Computed values

hydroxyl-covered monoclinic HfO$_2$($\bar{1}$11) with OH densities of 2.3 nm⁻² (terminal) and 2.3 nm⁻² (bridging), surface Hf atom (bonded to 6 O and H; 1.9 Å below the adsorbate-free surface's top heavy atom) beside intact adsorbed B2H6, adsorbate coverage of 0.76 per nm²
functional: HSE06 ΔSCF on r2SCAN+rVV10 geometries
remark: its lab check passed, but had no case like this; at best metastable, as a reacted form is lower; less sure for a transition metal in a compound
ΔBE(Hf 4f7/2) vs. the substrate peak: 0.20 eV